{"formula": "isolated Nb⁰–Pd⁰ atom pair", "case": "CM-frame energies, classical scattering off the repulsive wall of the lowest electronic state found", "xc": "scalar-relativistic LDA", "remark": "not checked against measurements", "elastic momentum-transfer cross section Qm at 100 eV [Å²]": 4.53, "elastic momentum-transfer cross section Qm at 300 eV [Å²]": 3.02, "elastic momentum-transfer cross section Qm at 1000 eV [Å²]": 1.78, "elastic momentum-transfer cross section Qm at 3000 eV [Å²]": 0.953}
{"formula": "isolated Ba⁰–La⁰ atom pair", "case": "lowest-energy state found, with respect to the isolated atoms", "xc": "scalar-relativistic PBE0", "remark": "not checked against measurements", "potential energy of interaction with the atoms 1.4 Å apart [eV]": 86.26, "potential energy of interaction with the atoms 1.5 Å apart [eV]": 60.99, "potential energy of interaction with the atoms 1.6 Å apart [eV]": 42.54, "potential energy of interaction with the atoms 1.8 Å apart [eV]": 20.15, "potential energy of interaction with the atoms 2 Å apart [eV]": 8.954, "potential energy of interaction with the atoms 2.2 Å apart [eV]": 3.471}
{"formula": "the aqueous cleavage of the Al-O bond of Al(OH)2(H2O)-OSi(OH)3 (a cluster model of a silicate of Al) by HF", "case": "3 further explicit waters, etchant at 1 mol/L, a path on which the metal first binds the new group", "xc": "LC-ωPBE-D3(BJ)/SMD//B3LYP-D4", "remark": "this method missed its lab check; the metal has fewer neighbors than in many solids, so may react far more easily than its film; the metal may hold too few waters; ωB97M-V's barriers on metals are below measured ones; forms with a further bridge, which can be much lower, were left out", "effective activation Gibbs energy at 25 °C (maximum rise above the lowest preceding minimum, reactants included) [kJ/mol]": 44.0, "log10 of the reaction rate per bond in 1/s from the Eyring equation at 25 °C with 1 M etchant": 5.1}
{"formula": "wurtzite-structure Al0.67Sc0.33N containing 4.17 at.% calcium and 4.17 at.% silicon relative to total cations", "case": "zero pressure, single Al28Sc16Si2Ca2N48 SQS realization, lowest switching path found with all atoms free to move independently, 48 f.u.", "xc": "r2SCAN+rVV10", "remark": "not checked against measurements", "activation barrier for ferroelectric switching [meV per formula unit]": 58.2}
{"formula": "interstitial H in a-InGaZnO4 cooled at a rate of 270 K ps⁻¹", "case": "charge state 0, H bonded to Zn (1.79 Å), closest O 2.00 Å away from H", "xc": "r2SCAN", "remark": "a learned potential made the glass", "net Bader charge of H [e]": -0.10}
{"formula": "pristine monoclinic HfO2(001)", "case": "Al atom (in C2H6Al; bonded to 2 C, and to 2 O of the surface) of reacted AlMe3 (split into C2H6Al (on Hf and O) and CH3 (on Hf)), at a coverage of 0.95/nm²", "xc": "HSE06 ΔSCF on r2SCAN+rVV10 geometries", "remark": "its lab check passed, but had no case like this; the surface is metastable, as it has a lower form; its calibration, in a metal, may not carry over; other products may be lower", "Al 2p3/2 XPS peak position on a binding-energy scale zeroed at the adsorbate-free surface's vacuum level and calibrated with one measured line [eV]": 78.78}
{"formula": "single C atom inserted into amorphous W2N", "case": "in one cell, at the most stable site, with nearby atoms W 2.12, W 2.14, W 2.16, W 2.17, W 2.18, W 2.19 Å away, without zero-point energy", "xc": "r2SCAN", "remark": "not checked against measurements; a learned potential made the glass", "solution energy at the most stable site (per atom, from diamond) [eV]": -1.40}
{"formula": "gaseous VS2", "case": "name: vanadium disulfide", "xc": "PBE0-D3(BJ)//ωB97X-D3(BJ)", "remark": "not checked against measurements; not a one-electron transition, so may not be a spectrum's first strong band", "anion vertical electron detachment energy (VEDE) [eV]": 3.00}
{"formula": "amorphous Al2O3 with 7.2×10¹⁴ OH/cm²", "case": "reaction O-H* + MoCl5 → O-MoCl4* + HCl at a full inhibitor layer of iodoethane (bound by EtI + H* → C2H5* + HI; 4.5 per nm²), surface cell area 1.11 nm², p = 10 Pa", "xc": "transition-state theory on HSE06-D3(BJ)//r2SCAN+rVV10", "remark": "not checked against measurements; from a constrained structure, not a true saddle; one patch of a glass that a learned potential made; the slab has a lower form; with estimated vibrations", "Arrhenius activation energy of the reaction from the adsorbed state at 400 °C [eV]": 1.56, "log k (base 10, k in s⁻¹) for the surface reaction from the adsorbed state at 400 °C": 1.5, "log10 of the reactive sticking coefficient at 400 °C": -9.0}
{"formula": "a 5-layer stack of WSe2 in AbA CaC AcA BaB AbA stacking", "case": "sites lettered from the bottom, anions in capitals", "xc": "optB86b-vdW", "remark": "not checked against measurements", "site-averaged electrostatic potential difference φ_2 − φ_1 (layers indexed bottom to top) [mV]": 57.7, "site-averaged electrostatic potential difference φ_3 − φ_2 (layers indexed bottom to top) [mV]": 1.6, "site-averaged electrostatic potential difference φ_4 − φ_3 (layers indexed bottom to top) [mV]": 49.1, "site-averaged electrostatic potential difference φ_5 − φ_4 (layers indexed bottom to top) [mV]": -8.2}
{"formula": "polar orthorhombic (Pca21) Hf0.5Zr0.5O2 with Y on 6.25% of the cation sites and compensating vacancies on 1.56% of the O sites", "case": "(111) thin film, +2% epitaxial strain, one Hf15Zr15Y2O63 SQS supercell, lowest unconstrained path found for ferroelectric switching of 32 f.u.", "xc": "PBEsol", "remark": "not checked against measurements", "activation barrier for ferroelectric switching [meV per formula unit]": 18.3}
{"formula": "Mn at the (10-12)[1-210] symmetric tilt boundary in hexagonal close-packed Ru", "case": "occupying Ru lattice sites, 2.92 solutes per nm²", "xc": "PBEsol", "remark": "the functionals differ on the solute's moment", "Mn dopant magnetic moment [Bohr magnetons]": 1.12}